As measured, RbCl (Fm-3m) has a formation enthalpy of -435.4 kJ/mol (298 K). At the LAK level, rock-salt RbCl (Fm-3m) shows an enthalpy of formation of -2.3 eV per atom.
According to DFT-PBE, BaSr2Hf3O9 (P-3m1) has an enthalpy of formation of -3.4 eV per atom.
According to DFT-PBE, SnZnSeTe (P4/mmm) has an enthalpy of formation of -0.3 eV per atom.
According to r2SCAN+rVV10, Ti3TaSi4 (Pmmm) has an enthalpy of formation of -0.5 eV per atom.
According to PBE+U, KNa3Cr2F12 (P-4m2) has an enthalpy of formation of -2.9 eV per atom.
In experiments on YAlO3 (perovskite, Pnma), the formation enthalpy is -1813.4 kJ/mol (298 K). According to MACE-MPA-0 (machine-learned potential), yttrium orthoaluminate (R-3c) has an enthalpy of formation of -3.4 eV per atom.
When Ga2O3 (C2/m) is measured, the formation enthalpy is -1089 kJ/mol (298.15 K). According to DFT (r2SCAN), monoclinic gallium oxide (remark: doubtful: it includes the strain energy of another functional's geometry) has an enthalpy of formation of -2.1 eV per atom.
According to DFT-PBE, CdZnNb2S7 (C2) (remark: doubtful: it includes the strain energy of another functional's geometry) has an enthalpy of formation of -0.6 eV per atom.
According to DFT-PBEsol, RuCoPtSi6 (I4mm) (remark: doubtful: it includes the strain energy of another functional's geometry) has an enthalpy of formation of -0.5 eV per atom.
According to vdW-DF, Li2Zn2AlSb (R3m) has an enthalpy of formation of -0.3 eV per atom.
At the DFT-PBE level, a 2D sheet of TiSSe shows an enthalpy of formation of -1.1 eV per atom.
At the DFT-PBE level, Tm5Fe9P7 (Amm2) shows an enthalpy of formation of -0.7 eV per atom.